Simulation summary

| crystal | functional | binding energy [meV/Å²] | spacing [Å] | interface dipole [eV] |
|---|---|---|---|---|
| monolayer MoSi2N4 stacked on monolayer Bi2Te2Se | r2SCAN+rVV10 | 16.02 | 3.523 | -0.152 |
| GaS on InSe | r2SCAN+rVV10 | 11.85 | 3.472 | -0.056 |
| monolayer PtSe2 stacked on monolayer MoxW1−xS2 (x = 0.25) | r2SCAN+rVV10 | 15.91 | 3.417 | -0.021 |
| monolayer phosphorene stacked on monolayer MoSSe | r2SCAN+rVV10 | 18.87 | 3.505 | 0.043 |
| MoTeSe on Mo0.25W0.75S2 | r2SCAN+rVV10 | 17.59 | 3.469 | 0.018 |
| monolayer GaTe stacked on monolayer BiOBr | r2SCAN+rVV10 | 11.36 | 3.645 | 0.008 |
| monolayer WS2 stacked on monolayer PtTe2 | r2SCAN+rVV10 | 15.87 | 3.587 | 0.031 |
| monolayer SbI3 stacked on monolayer GaSe | r2SCAN+rVV10 | 10.28 | 3.721 | -0.01 |
| monolayer WSe2 stacked on monolayer SnS | r2SCAN+rVV10 | 18.94 | 3.432 | 0.001 |
| monolayer PtS2 stacked on monolayer MoSi2N4 | r2SCAN+rVV10 | 17.63 | 3.312 | 0.145 |
| monolayer GaS stacked on monolayer BiI3 | r2SCAN+rVV10 | 10.30 | 3.62 | 0.006 |
| monolayer Sb2Te3 stacked on monolayer BiOI | r2SCAN+rVV10 | 12.64 | 3.727 | 0.074 |